crystal & space group & case & functional & result \\
\hline
wurtzite BeO & P63mc & vacancy of Be next to interstitial H, charge -1, Cs symmetry & DFT (r2SCAN) & H–O bond length at the defect 0.996 angstrom; H···O distance from the defect H atom to the nearest acceptor it points toward 2.097 angstrom; net spin magnetic moment 0 μB \\
tetragonal tin(II) oxide & - & vacancy–hydrogen complex (V$_{\mathrm{Sn}}$–H$_{\mathrm{i}}$), net charge -1, C1 with pseudo-Cs symmetry & PBEsol at r2SCAN's lattice & H–O bond length at the defect 0.986 angstrom; H···O distance from the defect H atom to the nearest acceptor it points toward 2.311 angstrom \\